Calculated properties

| Compound | Symmetry | Case | Functional | E(ε) − E(0) [meV/atom] | Direction-averaged in-plane stress σip (positive for tension) [GPa] |
|---|---|---|---|---|---|
| monoclinic Cd3ZnS3Te | Pm, #6 | biaxial ε∥ = +1%, (010) plane | DFT-PBEsol | 1.371 | 0.869 |
| rhombohedral Hf3Ge3N8 | R-3m, #166 | biaxial ε∥ = +3%, (11-20) plane | SevenNet-0 (machine-learned potential) | 23.59 | 10.45 |